First-principles data

According to r2SCAN+rVV10, the point defect B_Hg in cinnabar-type HgSe (1 in 12) has a ΔE_sub of 1.79 eV.
According to HSE12s, the (100) face of TaWMo2 intermetallic (space group Immm) (11.1 Å film) (remark: doubtful: it includes the strain energy of another functional's geometry) has a surface energy γ of 3.97 J m-2.
According to vdW-DF2, the point defect Ni_Si (site 2 of 2) in β-FeSi2 (1 in 16) (remark: doubtful: the moment doesn't fit the electron count, so bands are partly filled on this k-mesh) has a calculated energy separation between the highest filled and lowest empty states of 0.000 eV.
According to HSE06+D3(BJ), SnVS2Se2 (space group Pm) has a maximum local spin moment of 1.569 μB.
At the HSE06 level, the (100) face of BaCuGa3 intermetallic (space group I4mm) (6.6 Å film) shows an electronic DOS in a window of about ±0.2 eV centered on the Fermi energy of 0.480 states/eV per atom.
When MgSiO3 (enstatite, Pbca) is measured, the band gap is 8.8 eV (300 K, normal-incidence specular reflectance). According to DD-r2SCANH, akimotoite (MgSiO3) (space group R-3) has a calculated widest band gap in the vicinity of the Fermi level of 10.29 eV and a calculated energy separation between the highest filled and lowest empty states of 10.29 eV.
At the PBEsol level, CoPdPt3Ni4 intermetallic (space group Fmm2) shows a V/N of 12.6 Å3/atom.
At the r²SCAN level, the point defect Ag_Au (next to 12 Au) in PdAu7 intermetallic (space group Fm-3m) (3.57% Ag) (remark: doubtful: the k-mesh, or the interpolation on it, may be too coarse) shows an electronic DOS in a window of about ±0.4 eV centered on the Fermi energy of 0.268 states/eV per atom.
According to HSE06, the point defect Au_Ag in BaAg2F8 (barium silver fluoride) (space group I422) (1 in 6) has a calculated widest band gap in the vicinity of the Fermi level of 3.501 eV and a calculated energy separation between the highest filled and lowest empty states of 3.501 eV.
According to vdW-DF3-opt1, the neutral point defect v_Rh in CaRhCu4 intermetallic (space group F-43m) (24-atom cell, from the pure elements) (remark: doubtful: it includes the strain energy of another functional's geometry) has a defect formation energy of 0.96 eV.
According to r²SCAN, LiPtSn intermetallic (space group F-43m) has an electronic DOS in a window of about ±0.4 eV centered on the Fermi energy of 0.442 states/eV per atom.
According to r2SCAN+rVV10, Ni substituting for Si in MgCu2SiS4 (space group Pmn21) (1 in 4) has a cell spin magnetic moment of 2.098 μB and a maximum local spin moment of 1.278 μB.
At the HSEsol level, the (11-20) face of Y5N (yttrium nitride) (space group R-3m) (3.5 Å film) (remark: doubtful: it includes the strain energy of another functional's geometry) shows a surface energy γ of 1.17 J m-2.
According to HSEsol, a (10-11) film of MgPd6Ga8 (about 12 Å thick (on the ordered crystal's own axes)) has an electronic DOS in a window of about ±0.2 eV centered on the Fermi energy of 0.237 states/eV per atom.
At the MACE-MPA-0 (machine-learned potential) level, IrCo4Ni2 (space group R3m) shows an isotropic shear modulus μ (Hill approximation) of 111.5 GPa, a modulus of elasticity (Hill average) of 286.4 GPa, an elastic constant C11 of 413.2 GPa, an elastic constant C12 of 164.2 GPa, an elastic constant C13 of 114.6 GPa and an elastic constant C33 of 383.1 GPa.
At the HSE06 level, the (110) surface of ZrSnTe4 (space group Imma) (8.4 Å film) shows a calculated Eg^dir of 0.273 eV.